At the HSE06 hybrid DFT level, vacancy-assisted diffusion of substitutional sulfur on oxygen sites in B1 MgO (path: the lowest for long-range travel, charge 0) (remark: a rival form or path lies close; not checked against measurements) shows an activation volume for migration (positive when the barrier increases with pressure) of 8.4 Å³, a minimum ∂E_m/∂ε_biax over orientations, (001) plane, tensile strain positive of -193 meV/%, a dE_m/dε for in-plane biaxial strain, (001) plane (ε > 0 in tension, max. over orientations) of -82 meV/%, a minimum strain derivative of the migration barrier over orientations, uniaxial stress along [110] (tensile strain positive) of -206 meV/% and a max. dE_m/dε over orientations (uniaxial stress ∥ [110], tensile ε > 0) of 22 meV/%. According to DFT (PBEsol), bromine interstitial migration in rutile GeO₂ (path: the lowest for long-range travel, charge -1) (remark: a rival form or path lies close; not checked against measurements) has an activation volume for migration (positive when the barrier increases with pressure) of 1.4 Å³, a ∂E_m/∂ε_biax in the (001) plane, tensile strain positive of -129 meV/%, a minimum strain derivative of the migration barrier over orientations, uniaxial stress along [100] (tensile strain positive) of -37 meV/% and a max. dE_m/dε over orientations (uniaxial stress ∥ [100], tensile ε > 0) of -27 meV/%.